## amorphous indium gallium zinc oxide with an atomic ratio of In:Ga:Zn = 1:4:1, O atom (bonded to 3 In; 2.89 Å from the defect) at interstitial H (charge -1; as H on metal; nearest metals Ga at 1.7 Å, Zn at 1.9 Å, Zn at 2.6 Å, Ga at 3.1 Å and Ga at 3.3 Å)
HSE06 on r²SCAN geometries results
remark: such values missed their lab check; a learned potential made the glass; usually not the lowest form at this charge
¹⁷O quadrupolar coupling constant C_Q: 4.19 MHz

## Cu(acac)2* → Cu(acac)* + acac* on C$_2$H$_5$-modified Al-terminated θ-CuAl$_2$(001) (C$_2$H$_5$ coverage 2.7 nm⁻²), 1.83 nm² cell, acac: acetylacetonate
optB88-vdW//rev-vdW-DF2 results
remark: the same calculation in rev-vdW-DF2 missed its lab check on clean surfaces' barriers; the surface itself rearranges; it may split as it lands; the saddle has no imaginary mode on a rigid slab; an earlier saddle may be higher
activation energy from the adsorbed reactant: 0.51 eV

## elementary step HCOOH* → HCOO* + H* on PF$_3$-covered Rh(111) with 3.0 preadsorbed PF$_3$ per nm², slab cell with a surface area of 1.01 nm²
harmonic transition-state theory on r²SCAN+rVV10//rev-vdW-DF2 results
remark: the same calculation in rev-vdW-DF2 missed its lab check on clean surfaces' barriers; any barrier to entering the layer is left out; the slab's lower magnetic state isn't used
base-10 logarithm of the reaction probability per incident gas molecule at 300 °C, if not blocked by the layer: 0.0

## clean AlN(10-10), reaction NH3(g) → NH2* + H* (dissociative adsorption; NH2 goes to the Al atom and H to the N atom) at two top atoms that face each other across a trough (bare Al and bare N), 1.23 nm² cell
r²SCAN+rVV10 results
N-Al bond length of the newly formed bond in the product: 1.85 Å
H-N bond length of the newly formed bond in the product: 1.04 Å

## intermediate in the gas-phase ligand-exchange reaction YCl$_3$ + Al(C$_2$H$_5$)$_3$ → Y(C$_2$H$_5$)Cl$_2$ + Al(C$_2$H$_5$)$_2$Cl, S = 0, new bonds formed and old bonds not yet broken
r²SCAN-D4//ωB97X-D3(BJ) results
remark: not checked against measurements
H − H(separated reactants) at 298 K: -149.4 kJ mol⁻¹

## cubic strontium titanium oxide, strontium-site niobium (Nb$_{Sr}$)
DFT (r2SCAN) results
Bader charge of the Nb atom in charge state +3: 2.84 e
Bader charge of the Nb atom in charge state +2: 2.43 e

## zinc-blende BP in F-43m, Ca on B's site
hybrid DFT (HSE06) results
nearest-neighbour distance d$_{NN}$ of Ca (neighbour: P), charge +1: 2.38 Å
distance of the Ca atom from the lattice site, charge +1: 0.87 Å
nearest-neighbour distance d$_{NN}$ of Ca (neighbour: P), charge -1: 2.45 Å
distance of the Ca atom from the lattice site, charge -1: 0.84 Å

## aqueous peroxyacetic-acid/HF oxidation of the Si-Ge bond in Si(OH)$_3$-GeH$_3$ (a SiGe cluster model), 1 mol dm⁻³ preassociated etchant, 3 further water molecules treated explicitly, oxidation in more than one elementary step
r²SCAN-D4/SMD//B3LYP-D4 results
remark: this method missed its lab check; the change with temperature is unreliable; ωB97M-V's barriers for Ge and SiGe are far above those from measured etch rates
log₁₀(k$_{TST}$/s⁻¹) per bond (80 °C, [preassociated etchant] = 1 M): 2.1

## In$_2$O$_3$ (Ia-3) doped with selenium to 9.5×10²⁰ cm⁻³ (3.12% of the indium sites), charge-neutral periodic doping, site bonded to 6 oxygen atoms, cell fixed to the undoped r2SCAN lattice, dopant site symmetry 1, no spin-orbit interaction
LAK on r²SCAN geometries results
remark: the same calculation in HSE06 missed its lab check; another form is close in energy, and other methods may prefer it
theoretical doping-induced change in the separation of the host-like conduction and valence band edges: 0.190 eV

## CdTe in F-43m, in shear on (001) along [110], other stresses relaxed
RPBE results
remark: the same calculation in r2SCAN missed its lab check
ideal shear strength τ$_{max}$ (first peak of true stress vs. strain): 3.59 GPa

## intermediate of the gas-phase ligand exchange Ir(acac)(cod) + AlCl3 → Ir(cod)Cl + Al(acac)Cl2, singlet, with both the old and the new bonds; acac: acetylacetonate, cod: 1,5-cyclooctadiene
ωB97X-D3(BJ) results
r_Ir–O (bond cleaved in the reaction): 2.17 Å
MBO(Ir–O) for the bond broken during the reaction: 0.17
r_Al–Cl (bond cleaved in the reaction): 2.43 Å
MBO(Al–Cl) for the bond broken during the reaction: 0.54
distance between the Ir and Cl atoms that become bonded in the reaction: 2.36 Å
Mayer bond order of the new Ir–Cl bond made by the reaction: 0.55

## cubic BN (F-43m) with Mg on 6.25% of the B sites (5.3×10²¹ cm⁻³), periodic array of neutral dopants, at the undoped r2SCAN lattice, no spin-orbit coupling
HSE06 on r²SCAN geometries results
remark: this method missed its lab check
theoretical shift in band-gap energy when the undoped host is given as many holes, balanced by a uniform negative background charge: -0.043 eV
hole effective mass from the plasma frequency (undoped host in jellium, same p): 0.714 m_e
unscreened plasma energy E$_p$ of the host crystal with the same hole density compensated by jellium instead of dopant ions: 3.20 eV

## amorphous indium gallium zinc oxide with an atomic ratio of In:Ga:Zn = 2:1:2, In atom (bonded to 5 O at 2.04 to 2.19 Å), quenched, defect-free, sample ID 7
LAK on r²SCAN geometries results
remark: such values missed their lab check, which had only other elements; a learned potential made the glass
¹¹⁵In quadrupole coupling C_Q (eQV_zz/h): 184 MHz

## h-boron nitride, complex formed by boron-site magnesium and nitrogen-site carbon (Mg$_{B}$–C$_{N}$), at the measured lattice, charge +1, spin 1/2, about Cs symmetry, nucleus: B with 2 N at 1.42 to 1.45 Å and 1 C at 1.49 Å, 2.93 Å from the atom with the most spin, mean of 2 alike
hybrid DFT (HSE06) results
remark: in a test radical the isotropic part was over 25% off the all-electron value
smallest-magnitude ¹¹B A-tensor principal component: 7.17 MHz
principal ¹¹B hyperfine coupling constant with the second-largest absolute value: 11.2 MHz
principal ¹¹B hyperfine coupling constant with the largest absolute value: 13.8 MHz
part of the ¹¹B hyperfine constant a$_{iso}$ due to core-electron spin polarization: -0.68 MHz

## unsaturated bond on a Si atom bonded to three other Si atoms, close to the interface of Al$_2$O$_3$ on Si(001), 0.5 Å into the Si from interface 2, the lower (001) face of Si against Al2O3, total charge 0, reaction: Si-H + H′2 → Si-H′ + HH′
RPBE + transition-state theory with a kT/h prefactor results
remark: one path at one site in one model; the same calculation in HSE06 missed its lab check
lg(k$_f$/s⁻¹), ZPE-corrected, at 125 °C: -17.1
lg(k$_f$/s⁻¹), ZPE-corrected, at 400 °C: -4.6
base-10 logarithm of the reverse rate constant (s⁻¹) including zero-point energy at 125 °C: -16.0
base-10 logarithm of the reverse rate constant (s⁻¹) including zero-point energy at 400 °C: -3.9

## Cl-decorated O vacancy near the interface of amorphous HfO$_2$ on amorphous SiO$_2$, 1.2 Å into the a-HfO$_2$ from interface 1
hybrid DFT (HSE06) results
remark: one site in one model; a nearby site is lower; a lower state of another sort isn't counted; a lower structure may be missing; includes a wider rearrangement of the stack; not checked against measurements
dissociation energy for release of a free Cl atom, E$_F$ = E$_{VBM}$ of a-HfO$_2$: 0.94 eV
Cl binding energy with E$_F$ at midgap of a-HfO$_2$ (free-atom reference, positive = bound): 3.71 eV